DFT results

* glassy ZnSnO3, reaction Zn-O + NH3 → Zn-NH2 + H-O of one molecule with one Zn-O bond, at one 2.09 Å bond picked as typical, with the attacked Zn bonded to 4 O, and the leaving O to 2 Sn and 1 Zn at angles of 95° and 140° to the bond, before the molecule comes: r²SCAN+rVV10 (remark: a learned potential made the glass) QTAIM charge of the attacked Zn center 1.33 e, QTAIM charge of the leaving O atom -1.29 e